activated complex in the gas-phase protolytic reaction between SnClF and HF that yields SnF2 and HCl, singlet reaction channel | ωB97X-D3(BJ) | magnitude of the imaginary wavenumber 325 cm^-1 | net Hirshfeld charge on the first reactant moiety 0.13 e
monoclinic ordered Ga0.125Al0.875N (Cm, monoclinic), iridium at the gallium position, ordered alloy | r2SCAN with HSE06 band edges | highest stable defect charge state 2 e
CH3CH2OH* dissociation to CH3CH2O* + H* on Cl/Mo(110) with 8.9 Cl atoms/nm², simulation cell of 1.12 nm² in the surface plane | harmonic transition-state theory on rev-vdW-DF2 (remark: this method missed its lab check on clean surfaces' barriers; the layer rearranges into a higher form than its reference, and a lower one may exist) | log10 of the reverse reaction rate per site in s⁻¹ at unit coverages and 300 °C 2.5
reaction Al(CH3CH(CH2)CH3)I2* → Al(CH3CH(CH2)CH3)I* + I* on Al/Cu-terminated θ-CuAl2(101) | optB88-vdW//rev-vdW-DF2 (remark: the same calculation in rev-vdW-DF2 missed its lab check) | activation barrier relative to the adsorbed reactant 0.01 eV | transition-state energy referenced to the vapour-phase reactant -1.98 eV
a-Ta2O5 functionalized with OH at 4.7 groups/nm², surface O atom (bonded to Ta, and to Al of the adsorbate; 0.2 Å below the adsorbate-free surface's top heavy atom) beside the adsorbed product of the step O-H* + O-AlMeCl* → (O)2AlCl* + CH4 (earlier: AlMe2Cl monomer binds at O-H and loses Me as CH4), adsorbate coverage of 0.79 per nm² | HSE06 ΔSCF on r2SCAN+rVV10 geometries (remark: its lab check passed, but had no case like this; one small patch, and a learned potential made the glass; the surface is metastable, as it has a lower form; the product may have lower forms) | O 1s core ionization energy (relative to the vacuum level of the surface with no adsorbate, calibrated using one experimental peak) 535.04 eV | ΔBE(O 1s) vs. the substrate peak -0.27 eV
RuOF4* dissociation to RuOF3* + F* on Si/Ru(0001) with 11.8 Si atoms/nm², simulation cell of 1.02 nm² in the surface plane | r2SCAN+rVV10//rev-vdW-DF2 (remark: the same calculation in rev-vdW-DF2 missed its lab check on clean surfaces' barriers; the surface itself rearranges; an adsorbed state may be short-lived; it may split as it lands; the layer has a lower arrangement that the search missed; further bonds break past the saddle) | activation barrier relative to the adsorbed reactant 0.09 eV
amorphous In-Zn-O with In:Zn = 2:1, O atom (neighbours In at 2.08 Å (which has 4 O), In at 2.22 Å (6 O), In at 2.25 Å (6 O), In at 2.31 Å (5 O)), defect-free, melt-quenched sample 8, broadened by 1 eV, energy scale aligned to the experimental peak of ZnO | r2SCAN with half a core hole (remark: such values missed their lab check; a learned potential made the glass) | E_onset (O K-edge, σ = 0.25 Mb) 531.29 eV | normalized first moment of the O K-edge XAS spectrum over 528–548 eV 538.46 eV | O K-edge NEXAFS peak position (1st of 3) 533.7 eV | E_peak (O K-edge XAS, 2nd of 3 peaks) 538.6 eV | energy of the 3rd of 3 absorption maxima at the oxygen K edge 546.6 eV
the reaction Ti(CH3)Cl3* → Ti(CH3)Cl2* + Cl* on Si-terminated C54-TiSi2(111) precovered with 17.6 Ti per nm², 1.36 nm² cell | harmonic transition-state theory on rev-vdW-DF2 (remark: this method missed its lab check on clean surfaces' barriers; the program warned about an electronic state; may be too fast, as any rise to the separated fragments isn't counted) | log10 of the reactive uptake coefficient per gas-surface collision at T = 300 °C 0.0
CdF2(111), reaction CdI* + F* + SiI4(g) → CdI2* + SiFI3(g) at a top Cd atom (originally bonded to 7 F), 1.50 nm² cell | ωB97M-V//r2SCAN+rVV10 (remark: not checked against measurements; a state may be metastable) | reaction energy of the ligand's uptake -1.63 eV
heavily Tl-doped 4H-SiC (P6_3mc) with 2.78% substitution on the C sublattice (1.3×10²¹ cm⁻³), neutral dopants periodically arranged on hexagonal sites (4 Si neighbors, symmetry 3m), undoped lattice constants from r2SCAN, SOC omitted | HSE06 on r2SCAN geometries (remark: not checked against measurements; another form is close in energy, and other methods may prefer it) | impurity scattering potential for holes (rms matrix element times cell volume) at q = 0.79 Å⁻¹ and 0.27 eV from the valence band edge 84 eV Å³
HfO2 (Pca21), C on O's site next to Ti on Hf's site, charge +1, spin 1/2, on the O site with 3 Hf at a mean 2.10 Å, about C1 symmetry | HSE (remark: this charge is never the stable one; the electron may be partly the host's own) | total carbon spin population 0.63 electrons | total hafnium spin population 0.03 electrons | total oxygen spin population 0.22 electrons | total titanium spin population 0.12 electrons
interstitial C near the interface of Al2O3 on 4H-SiC(0001), 4.4 Å into the 4H-SiC from interface 1, the Si face, (0001), of 4H-SiC against Al2O3, bonded to 1 C + 2 Si at charge +2, bonded to 1 C + 3 Si at charge -2 | HSE (remark: one site in one model) | total spin magnetisation in charge state -1 1 Bohr magnetons | d(C–C), shortest bond of the C atom, q = -1 1.417 Å | q_IAO(C), charge state -1 -0.80 e | max. Hirshfeld spin per atom (C, q = -1) 0.36 Bohr magnetons
clean 2×1 surface of pseudomorphic Si0.75Ge0.25(001) with the Si in-plane lattice parameter (in-plane strain −1.0%), reaction N (adatom) + Si (top layer) → N (top layer) + Si (adatom) (an adatom's exchange into the top layer), 2.36 nm² slab cell | transition-state theory on RPBE//r2SCAN+rVV10 (remark: not checked against measurements; may be too high, as neighbouring dimers tilt alike at a saddle; one random arrangement of the alloy) | lg(k/s⁻¹) at 400 °C 7.3 | lg(k/s⁻¹) at 600 °C 8.6 | lg(k/s⁻¹) at 800 °C 9.4 | lg(k/s⁻¹) at 1000 °C 10.0
α-Al2O3 (R-3c), C on O's site next to interstitial Cu, charge 0, spin 1/2, about C1 symmetry | r2SCAN on HSE06 geometries | total aluminum spin population 0.05 electrons | total carbon spin population 0.33 electrons | total copper spin population 0.39 electrons | total oxygen spin population 0.22 electrons
gallium dangling bond back-bonded to three nitrogen atoms near the interface of SiO2 on polar GaN faces, 0.7 Å into the GaN from interface 1, the Ga face, (0001), of GaN against SiO2, total charge 0, reaction: Ga• + HF → Ga-F + H | HISS (remark: one path at one site in one model; an end point may not be fully relaxed; may include a change elsewhere in the stack; not checked against measurements) | reaction energy from isolated reactants to isolated products 0.48 eV
InGaZnO4 (amorphous, low density, 5.53 g/cm³), O atom (neighbours Ga at 1.86 Å (which has 4 O), Zn at 1.88 Å (4 O), Zn at 1.98 Å (4 O)), defect-free, melt-quenched sample 5, broadened by 1 eV, energy scale aligned to the experimental peak of ZnO | r2SCAN with half a core hole (remark: such values missed their lab check; a learned potential made the glass) | E_onset (O K-edge, σ = 0.25 Mb) 532.19 eV | normalized first moment of the O K-edge XAS spectrum over 528–548 eV 539.06 eV | O K-edge NEXAFS peak position (1st of 3) 536.4 eV | E_peak (O K-edge XAS, 2nd of 3 peaks) 539.3 eV | energy of the 3rd of 3 absorption maxima at the oxygen K edge 544.2 eV
H interstitial near the Ge(001) interface with HfO2, 3.8 Å into the amorphous HfO2 from interface 1, the upper (001) face of Ge against HfO2, bonded to 1 O at charge +1, bonded to 3 Hf at charge -1 | HSE (remark: one site in one model; a metastable level; includes a wider rearrangement of the stack; its rebonding leaves an atom further out short of a bond; this method missed its lab check) | 0/-1 CTL with respect to the VBM of Ge 0.09 eV | (0/-1) charge transition level below the CBM of Ge 0.57 eV | (0/-1) charge transition level above the VBM of amorphous HfO2 2.01 eV | (0/-1) charge transition level below the CBM of amorphous HfO2 3.55 eV
YF3(010), reaction YBr* + F* + SiBr4(g) → YBr2* + SiFBr3(g) at a top Y atom (originally bonded to 8 F), 1.66 nm² cell | rev-vdW-DF2//r2SCAN+rVV10 (remark: not checked against measurements) | reaction energy of the ligand's uptake -0.34 eV
C on the Si site at the tetragonal MoSi2(110)‖bcc Ta(110) coincidence interface, energetically most stable site, one solute per 1.06 nm², matched 3:7 in surface cells, 24.7° rotated, Ta at 1.4% and -3.1% strain | r²SCAN (remark: an idealized interface, with no sites tried inside the Ta) | closest C-Ta separation at the solute atom 2.04 Å | QTAIM charge of the C solute -1.83 e | site volume of the C solute from Voronoi tessellation 11.5 Å³
clean TiN(100) surface, etch step *NH2 + *NH → *N + NH3(g) (NH3 forming from NH2 and a neighbouring NH; once the site has reacted with 3 HBr), lateral cell area of 1.16 nm² | r2SCAN+rVV10 (remark: the initial surface may have a lower form; the reference surface relaxed to a lower form; the saddle covers only a later part of the step) | ZPVE correction to the reaction barrier -0.11 eV
oxidation of the Ga–As bond in GaAs (modeled as the cluster Ga(OH)2(H2O)-AsH2) by H2O2 together with H3O⁺ in water, nonconcerted oxidation, 3 additional explicit H₂O, 1 M preformed etchant complex | ωB97M-V/SMD//B3LYP-D4 (remark: this method missed its lab check; probably too high, as this functional overestimates saddles with a long O-O bond; the metal has fewer neighbors than in many solids, so may react far more easily than its film; the metal may hold too few waters; ωB97M-V's barriers on metals are below measured ones) | gas-phase electronic energy component of the Gibbs free energy of activation at 25 °C 110.8 kJ/mol | continuum solvation contribution to ΔG‡ at 25 °C 10.8 kJ/mol | zero-point correction to the Gibbs free energy barrier at 25 °C -12.4 kJ/mol | entropy term (-TΔS) of the free energy barrier at 25 °C -6.2 kJ/mol
In-Ga-Zn oxide (amorphous, 1:1:2 metal atomic ratio), Ga atom (neighbours O at 1.83, 1.84 and 1.84 Å; H at 1.63 Å; nearest metal Zn at 3.10 Å; 1.63 Å from the defect) at an O vacancy holding one H (charge +1; as H on metal; the missing O was bonded to 2 Ga and 1 Zn; nearest metals Ga at 1.8 Å, Zn at 2.2 Å, Ga at 2.9 Å, Zn at 3.1 Å and Zn at 3.2 Å) | LAK on r2SCAN geometries (remark: such values missed their lab check; a learned potential made the glass; includes a lasting rearrangement of the glass) | C_Q (e²qQ/h) of ⁷¹Ga 6.3 MHz | electric field gradient asymmetry parameter 0.20
rock salt TaC, tungsten at the tantalum position | GGA-PBEsol (remark: not checked against measurements) | defect relaxation volume -1.5 Å³ | rate of change of formation energy with (001) in-plane biaxial tensile strain 54 meV/% | strain coefficient of the formation energy for uniaxial stress along [100], tension positive 23 meV/%
galena (PbS) (Fm-3m), interstitial Cl | HSE (remark: a lower state may be missing; the guest may have taken a host atom's site; this method missed its lab check) | highest stable defect charge state 1 e